First-principles data

Crystal	Space group	Case	Functional	Remark	Result
the reaction CuCl* + H* → Cu* + HCl* on Al/Cu-terminated θ-CuAl2(101)	-	-	RPBE//rev-vdW-DF2	this method puts whole depositions too far uphill	reaction energy relative to isolated adsorbed species, without coadsorbate interactions 1.22 eV
isolated Sn adatom on clean β-Mo2N(001)	-	-	transition-state theory on r2SCAN+rVV10 with rev-vdW-DF2's prefactor	this method missed its lab check on barriers; the slab's magnetism may be an artefact	k_hop per path along the easiest direction (T = 25 °C) 6.7e-07 s⁻¹; k_hop per path along the easiest direction (T = 100 °C) 0.0038 s⁻¹; k_hop per path along the easiest direction (T = 250 °C) 72 s⁻¹; k_hop per path along the easiest direction (T = 400 °C) 17000 s⁻¹
bare α-Al2O3(0001)	-	surface Al atom (bonded to 3 O, and to Br of the adsorbate; 0.2 Å above the adsorbate-free surface's top heavy atom) beside intact adsorbed Br2, coverage 0.73 per nm²	PBEsol ΔSCF on r2SCAN+rVV10 geometries	its lab check passed, but had no case like this	Al 2p3/2 binding energy shift relative to the substrate peak 0.23 eV
wolfram	Im-3m	W-vacancy-assisted migration of W-site Mo, path: the lowest for long-range travel	RPBE	-	migration energy 1.68 eV
clean GaN(10-10) surface	-	ordered monolayer of the carboxylic acid C12H22O2 (R-COOH → RCOO* + H*, R = undec-10-enyl, H* on a surface anion)	BEEF-vdW on rev-vdW-DF2 geometries	not checked against measurements; a small difference, which magnifies errors	reaction energy per additional molecule as coverage goes from 2.43 to 3.04 nm⁻² (negative if favourable) -3.8 eV; reaction energy per additional molecule as coverage goes from 3.04 to 4.06 nm⁻² (negative if favourable) -2.7 eV
HfZrO4	Pc	interstitial N, net spin 0 μB at charge +3 and 1 μB at charge +2, in a metastable form at charge +3	HISS + one-dimensional multiphonon theory with HSE06 coupling	the host also self-traps holes; such values missed their lab check badly, and real capture can be far faster	hole capture cross-section σp at room temperature via direct multiphonon emission, defect charge q = +2 before capture 2.4e-18 cm²
α-cristobalite SiO2(101) with 4.9 single silanols per nm²	-	C atom (in C5H7CuO2; bonded to H and 2 C) of the adsorbed product of the step O-H* + Cu(acac)2 → O-Cu(acac)* + Hacac, coverage 0.61 per nm²	r2SCAN ΔSCF on r2SCAN+rVV10 geometries	not checked against measurements; the product may have lower forms	C 1s CLS relative to C coordinated to 4 H in an isolated CH4 molecule -0.62 eV; initial-state component of the C 1s binding energy shift with respect to C coordinated by 4 H atoms in gaseous CH4 1.44 eV; screening contribution to the C 1s binding energy shift with respect to C bound to 4 H atoms in gaseous CH4 -2.06 eV
rutile SnO2	P42/mnm	N on O's site next to Zn on Sn's site, charge 0, spin 1/2, about C1 symmetry, nucleus: Sn with 5 O at 2.03 to 2.08 Å and 1 N at 2.17 Å, 2.17 Å from the atom with the most spin	r2SCAN on HSE06 geometries	-	atomic spin population (Voronoi partitioning) -0.004 electrons
bare InAs(110)	-	band of the torsion of CH3 bonded to N (mixed with the In-N stretch of N bonded to two C and In; skeletal bend at N bonded to two C and In; one mode per cell) at the reacting site after the step SiMe3(NMe2) → SiMe3* + NMe2*, in-plane cell area of 1.6 nm²	r2SCAN+rVV10	not checked against measurements; the product may have lower forms	IIR per cell (E ⊥ surface) 2.7 km/mol
CH2C–H bond-breaking step CH3C* → CH2C* + H* on Al-terminated D023-ZrAl3(110)	-	-	optB88-vdW//rev-vdW-DF2	the same calculation in rev-vdW-DF2 missed its lab check	intrinsic activation energy of the surface step, from the adsorbed reactant 0.62 eV
free-standing Hf0.5Zr0.5O2 slab (parent phase: polar orthorhombic Pca21, orientation: (001), cation layers: 6)	-	polar axis c, Hf and Zr in alternate planes, 1×2 cell, with 2 × (OH⁻ added on the positive face and H⁺ added on the negative face), doped with 1 Ta for Hf and 1 N for O per 53 Å² cell, dopants in the outermost cation layer at the polarization's negative face	r2SCAN on r2SCAN+rVV10 geometries	not checked against measurements	doping energy with monoclinic TaON as Ta reservoir and monoclinic HfO2 as product phase -0.670 eV per Ta
a-InZnO (In:Zn = 2:1)	-	In atom (bonded to 6 O at 2.07 to 2.46 Å), pristine, quenched model 6	r2SCAN with semicore states	such values missed their lab check, which had only other elements; a learned potential made the glass	¹¹⁵In quadrupole coupling C_Q (eQV_zz/h) 247 MHz
zinc-blende ZnS(110) slab bearing two intact H2S, one SH and one H for every three surface Zn atoms	-	band of the bend of SH bonded to three Zn (the lower in wavenumber of 2 such; one mode per cell) at the reacting site before the step S-H* + HfCl4 → S-HfCl3* + HCl, in-plane cell area of 1.2 nm²	r2SCAN+rVV10	-	harm. freq. 555 cm-1; harmonic vibrational frequency upon H-to-D isotopic substitution 408 cm-1
germanium vacancy near the interface of SiO2 with the (001) surface of relaxed Si0.25Ge0.75	-	z = 6.1 Å into Si0.25Ge0.75, with z = 0 at interface 2, site surrounded by 3 Ge and 1 Si nearest neighbours	HSE06	one site in one model; this method missed its lab check	isotropic Ge-73 hyperfine coupling constant of the atom with the largest spin density, charge state -2 -102.2 MHz
gas-phase conversion of W(NH2)Br4 to W(NH2)2Br3 via protonolysis by NH3 with release of HBr	-	-	ωB97X-D3(BJ)	-	ΔS of reaction at 1 bar and 298 K -8.1 J/(mol K); ΔZPE of reaction -6.4 kJ mol⁻¹
hexagonal germanium oxide	-	Li_Ge center, each chemical potential set to the energy per atom of the pure element	HSE06	not converged with the cell's size; not checked against measurements	defect formation energy of the +3 charge state for EF at the valence band edge 0.06 eV